Computed values

Calculations on a Si–Cl defect pair (Si_Al–Cl_O) in alpha-Al₂O₃ (R3̄c) (charge +1, spin 1/2, about C1 symmetry, nucleus: Al with 5 O at 1.78 to 2.01 Å and 1 Cl at 2.12 Å, 4.1 Å from the atom with the most spin) with HSE06 (remark: this charge is never the stable one; the isotropic part lacks core polarization) yield an isotropic component of the aluminum-27 hyperfine interaction of 20.2 MHz and a ²⁷Al anisotropic hyperfine constant b (A∥ = a + 2b) of 1.52 MHz.
Calculations on Y on Al's site in wurtzite AlN (P63mc) (charge +1, spin 1/2, about Cs symmetry, nucleus: Al with 4 N at 1.85 to 1.96 Å, 1.96 Å from the atom with the most spin) with DD-PBE0 on HSE06 geometries (remark: the isotropic part lacks core polarization) yield an isotropic component of the aluminum-27 hyperfine interaction of -20.2 MHz and a ²⁷Al anisotropic hyperfine constant b (A∥ = a + 2b) of 0.92 MHz.
Calculations on an Al–Al defect pair (Al_La–Al_La) in hexagonal La₂O₃ (charge +1, spin 1/2, about C1 symmetry, nucleus: Al with 4 O at 1.77 to 1.85 Å and 1 Al at 2.65 Å, part of the defect, 3.35 Å from the atom with the most spin) with PBEsol on HSE06 geometries (remark: the isotropic part lacks core polarization) yield an isotropic component of the aluminum-27 hyperfine interaction of -1.97 MHz and a ²⁷Al anisotropic hyperfine constant b (A∥ = a + 2b) of 0.41 MHz.
Calculations on Al on Hf's site next to Y on Hf's site in monoclinic HfO2 (P21/c) (charge -1, spin 1/2, about C1 symmetry, nucleus: Al with 6 O at 1.85 to 2.16 Å, part of the defect, 1.88 Å from the atom with the most spin) with DD-PBE0 on HSE06 geometries (remark: this charge is never the stable one; the isotropic part lacks core polarization) yield an isotropic component of the aluminum-27 hyperfine interaction of -12.7 MHz and a ²⁷Al anisotropic hyperfine constant b (A∥ = a + 2b) of 0.83 MHz.
With HSE06, we obtain for a Se–Al defect pair (Se_Si–Al_Si) in diamond cubic Si (charge 0, spin 1/2, about C3v symmetry, nucleus: Al with 3 Si at 2.41 Å and 1 Se at 2.55 Å, part of the defect, 4.04 Å from the atom with the most spin) (remark: probably depends on the cell's size; the isotropic part lacks core polarization) an isotropic component of the aluminum-27 hyperfine interaction of 1.80 MHz and a ²⁷Al anisotropic hyperfine constant b (A∥ = a + 2b) of 1.99 MHz.